## Ti at the Σ7 (0001) twist grain boundary in hcp Ru, 0.75 solute atoms per nm²
DFT (r2SCAN) results
remark: this method missed its lab check
strongest-binding-site segregation energy, relative to the most stable site in bulk Ru (negative if bound): -0.38 eV